First-principles data

Crystal & Space group & Case & Functional & Remark & Result & observed \\
\hline
ZrS2 & P6_3mc, no. 186 & -3% isotropic strain within the (0001) plane & HSE06+D3 & - & lattice constant a 3.553 Å; lattice constant c 12.28 Å; density 3.845 g/cm³; mean distance to the nearest neighbour 2.533 Å; shortest distance from S to its first shell of neighbours 2.533 Å; longest distance from S to its first shell of neighbours 2.533 Å & unstrained ZrS2 (hexagonal, P-3m1): density 3.82 g/cm³ (298 K) \\
Ga3InNAs3 & Pm, no. 6 & +2% isotropic strain within the (010) plane & r2SCAN meta-GGA & - & lattice constant a 5.534 Å; lattice constant b 3.818 Å; lattice constant c 8.033 Å; density 5.506 g/cm³; mean distance to the nearest neighbour 2.264 Å; shortest distance from As to its first shell of neighbours 2.425 Å & - \\
wurtzite-kesterite SnZnAg2S4 & - & +0.75% isotropic strain within the (001) plane & HSE06 hybrid DFT & - & lattice constant a 6.677 Å; lattice constant b 6.933 Å; lattice constant c 10.52 Å; density 4.659 g/cm³; mean distance to the nearest neighbour 2.418 Å; shortest distance from Sn to its first shell of neighbours 2.404 Å & unstrained SnZnAg2S4 (pirquitasite, I-4): density 4.822 g/cm³ (X-ray density, natural mineral) \\
ordered Mg0.5Zn0.5O & P3m1, no. 156 & uniaxial strain ∥ [0001]: +1.5% & r2SCAN meta-GGA & - & lattice constant a 3.248 Å; lattice constant c 5.207 Å; density 4.249 g/cm³; mean distance to the nearest neighbour 1.974 Å; shortest distance from Zn to its first shell of neighbours 1.985 Å; longest distance from Zn to its first shell of neighbours 1.988 Å & - \\
Ni2B & I4/mcm & at 8 GPa & r2SCAN meta-GGA & - & lattice constant a 4.888 Å; lattice constant c 4.167 Å; density 8.553 g/cm³; mean distance to the nearest neighbour 2.092 Å & Ni2B (CuAl2 type (C16), I4/mcm) at ambient pressure: a = 4.98, c = 4.24 Å; Ni2B (tetragonal, I4/mcm) at ambient pressure: density 8.05 g/cm³ (theoretical density) \\
In3BN2P2 & P-4m2, no. 115 & - & r2SCAN meta-GGA & - & lattice constant a 3.553 Å; lattice constant c 10.63 Å; density 5.510 g/cm³; mean distance to the nearest neighbour 2.133 Å; shortest distance from B to its first shell of neighbours 2.069 Å; longest distance from B to its first shell of neighbours 2.069 Å & - \\
MgGaAlSe2Te2 & C2 & - & r2SCAN meta-GGA & - & lattice constant a 8.390 Å; lattice constant b 11.19 Å; lattice constant c 5.948 Å; density 4.350 g/cm³; mean distance to the nearest neighbour 2.503 Å; β of the conventional cell 133.1 ° & - \\
BAlAs2 & Pmm2, no. 25 & -1.5% isotropic strain within the (001) plane & HSE06 hybrid DFT & - & lattice constant a 3.606 Å; lattice constant b 11.19 Å; lattice constant c 5.221 Å; density 4.439 g/cm³; mean distance to the nearest neighbour 2.182 Å; shortest distance from As to its first shell of neighbours 2.083 Å & - \\
InSbS & C2/m, no. 12 & - & r²SCAN+D3(BJ) & - & lattice constant a 12.24 Å; lattice constant b 3.985 Å; lattice constant c 7.890 Å; density 5.029 g/cm³; mean distance to the nearest neighbour 2.624 Å; mean distance from Sb to its 3 nearest neighbours 2.837 Å & - \\
ZrSHCl & R3m & - & r²SCAN+D3(BJ) & - & lattice constant a 3.497 Å; lattice constant c 19.17 Å; density 3.920 g/cm³; mean distance to the nearest neighbour 2.311 Å; shortest distance from Cl to its first shell of neighbours 2.632 Å; longest distance from Cl to its first shell of neighbours 2.693 Å & - \\
cotunnite-type ZrO2 & Pnma & - & r2SCAN meta-GGA & - & lattice constant a 5.577 Å; lattice constant b 3.350 Å; lattice constant c 6.496 Å; density 6.744 g/cm³; mean distance to the nearest neighbour 2.151 Å; shortest distance from Zr to another atom 2.145 Å & ZrO2 (phase not stated): density 5.68 g/cm³ (powder, 298 K) \\
Sn7C & Pmm2, no. 25 & uniaxial strain ∥ [001]: -0.75% & r2SCAN meta-GGA & - & lattice constant a 4.356 Å; lattice constant b 8.822 Å; lattice constant c 6.146 Å; density 5.927 g/cm³; mean distance to the nearest neighbour 2.528 Å; shortest distance from C to its first shell of neighbours 2.230 Å & - \\
Tl2AgKO2 & Cm, no. 8 & - & r2SCAN meta-GGA & doubtful: two programs disagree under PBEsol & lattice constant a 12.94 Å & - \\
Pt3Co & I4/mmm, no. 139 & - & r2SCAN meta-GGA & - & lattice constant a 3.863 Å; lattice constant c 7.752 Å; density 18.50 g/cm³; mean distance to the nearest neighbour 2.731 Å & - \\
Tl3AsSe3 & R3m, no. 160 & 0.5 GPa & HSE06 hybrid DFT & - & lattice constant a 10.05 Å; lattice constant c 7.177 Å; density 7.345 g/cm³; mean distance to the nearest neighbour 2.721 Å; shortest distance from Tl to its first shell of neighbours 3.162 Å; longest distance from Tl to its first shell of neighbours 4.012 Å & Tl3AsSe3 (R3m) at ambient pressure: a = 9.8, c = 7.08 Å, density 7.83 g/cm³ \\
Sn2AsS & R-3m & - & DFT (PBEsol) & - & lattice constant a 4.023 Å; lattice constant c 19.95 Å; density 6.136 g/cm³; mean distance to the nearest neighbour 2.850 Å; shortest distance from Sn to its first shell of neighbours 2.843 Å; longest distance from Sn to its first shell of neighbours 2.870 Å & - \\